At the rev-vdW-DF2//r2SCAN+rVV10 level, tris(methylcyclopentadienyl)yttrium adsorbed on a full inhibitor layer of aniline (bound by aniline → C6H6N* + ½ H2; 4.5 per nm²), less one molecule per cell, on clean (100) surface of TiN (1.78 nm² surface unit cell) (remark: not checked against measurements) shows a molecular adsorption energy (negative if bound) of -0.66 eV.
At the rev-vdW-DF2//r2SCAN+rVV10 level, the reaction [C6H5O3P]H* + Hf(NMe2)4 → [C6H5O3P]Hf(NMe2)3* + HNMe2 (Hf(NMe2)4 = tetrakis(dimethylamido)hafnium) at a full inhibitor layer of phenylphosphonic acid (bound by PhPO3H2 + OH* → PC6H5O3* + H* + H2O; 3.3 per nm²), less one molecule per cell, on a-HfO₂ with a surface OH coverage of 6.7 per nm² (1.19 nm² surface unit cell) (remark: not checked against measurements; one patch of a glass that a learned potential made; the reference layer relaxed to a lower form) shows a reaction energy (from the separated reactants to the adsorbed products) of -1.65 eV and a reaction energy (from the separated reactants to the separated products) of -1.65 eV.
At the r2SCAN+rVV10 level, the reaction Hf(NMe2)4 → C8H23HfN4* + H* (by C-H scission; Hf(NMe2)4 = tetrakis(dimethylamido)hafnium) at a full inhibitor layer of butyltrihydroxysilane (bound by Si(nBu)(OH)3 → SiC4H11O3* + ½ H2; 5.1 per nm²) on clean Ru(0001) (1.57 nm² surface unit cell) (remark: not checked against measurements; from a constrained structure, not a true saddle) shows a transition-state energy (relative to the separated reactants) of 5.76 eV, an activation barrier (from the adsorbed state) of 6.43 eV and a shift of the transition-state energy by the inhibitor (inhibited less uninhibited surface, each at its best site) of 9.33 eV.
At the optB88-vdW//r2SCAN+rVV10 level, the reaction MoO2(acac)2 → MoO(acac)2* + O* (MoO2(acac)2 = bis(acetylacetonato)dioxomolybdenum) at a full inhibitor layer of acetylacetone (enol) (bound by Hacac → C5H7O2* + ½ H2; 2.7 per nm²) on clean W(110) (1.48 nm² surface unit cell) (remark: not checked against measurements; from a constrained structure, not a true saddle; other bonds change too; the inhibitors move aside, over an unknown barrier; the top may be a constrained point on the way into the layer) shows a transition-state energy (relative to the separated reactants) of -0.10 eV and a shift of the transition-state energy by the inhibitor (inhibited less uninhibited surface, each at its best site) of 5.35 eV.
At the transition-state theory on optB88-vdW//r2SCAN+rVV10 level, tris(dimethylamino)silane adsorbed on a full inhibitor layer of (dimethylamino)trimethylsilane (bound by SiMe3(NMe2) + H* → SiC3H9* + C2H7N; 0.7 per nm²) on SiOCH, modeled as methylated amorphous SiO₂ with 2.8 Si-CH₃ and 1.4 OH per nm² (lateral cell area 1.45 nm², under 10 Pa of gas) (remark: not checked against measurements; one patch of a glass that a learned potential made; the slab may have a lower form; with estimated vibrations) shows a log10 of the equilibrium fractional coverage by the intact molecule, ignoring reactions (250 °C) of -5.2.